Computed values

r²SCAN+rVV10 run on Cs3TeCl (space group P63/mmc) finished: total magnetic moment per atom = 0.0 μB per atom
HSE06 run on CrWO4 (space group C2/m) finished: theoretical band gap Eg = 1.8 eV
mBJ run on NiHfS2 (space group Pnma) finished: theoretical Eg^dir − Eg (mBJ) = 0.05 eV
r2SCAN run on CaCuO(BO3) (space group Pmma) finished: E_form = -2.0 eV per atom
r2SCAN run on hexagonal W2N3, non-spin-polarized finished: cell volume per atom = 11 A^3/atom
r²SCAN+rVV10 run on NaCaGaN2 (space group Ima2) finished: theoretical density = 3.85 g cm⁻³, atomisation energy per atom = 3.81 eV per atom
r²SCAN+D4 run on LaMoN3 (space group Cmc21) finished: theoretical density = 6.82 g cm⁻³
a learned potential, which relaxed it where DFT didn't run on Si2CNF (space group Cmc21) finished: MLIP-relaxed volume = 11.09 A^3/atom, formation energy from geometry optimization with a machine learning interatomic potential alone = -1.356 eV per atom, E_hull (ML potential only, no DFT relaxation) = 84 meV per atom
r²SCAN+U run on CdNiAlO4 (space group C2/c) finished: theoretical density = 5.81 g cm⁻³, signed distance to the hull of all other phases (positive above) = 22 meV per atom
HSE06 run on Na2H2F3(HF2) (space group C2/m) finished: cell volume per atom = 11 A^3/atom
r²SCAN+U run on LiFe2F6 (space group P321) finished: E_form = -2.7 eV per atom
a test of r²SCAN's magnetic order (no splitting calculated) run on tetragonal perovskite KCrF3 finished: HSE06-calculated average altermagnetic (AM) splitting of opposite-spin bands = 0.000 eV
r²SCAN+rVV10 run on RbMn2CuP2 (space group P4/nmm) finished: theoretical density = 4.66 g cm⁻³, atomisation energy per atom = 3.65 eV per atom
r²SCAN+U run on Ba3Co3O8 (space group P21) finished: max. atomic moment = 2.88 μB, μ_0M_s = 0.00 T, energy by which FM order is favored over the best competing order = -258 meV per magnetic atom
r²SCAN+D4 run on (CNCl)(CO2)2 (space group P3m1) finished: cell volume per atom = 17 A^3/atom
G₀W₀@HSE06 run on LuSc3N4 (space group Pm-3m), start: HSE06 finished: smallest direct quasiparticle gap from G0W0 on top of HSE06 = 1.21 eV, minimum direct gap minus fundamental gap (G0W0 on HSE06) = 0.00 eV